Computed values

| crystal | method | remark | site-to-site σ of the lowest single-hop barrier, Cl moving in charge state +1 [eV] |
|---|---|---|---|
| Cl on O's site in amorphous In-Ga oxide (In:Ga = 1:1) | r2SCAN | a learned potential made the glass; not checked against measurements; a lower hop is often missed; one hop doesn't show how mobile it is | 0.54 |